DFT results

When orthorhombic SrCa2SSe2 [Immm] is calculated with GGA-PBEsol, the enthalpy of formation is -2.09 eV per atom.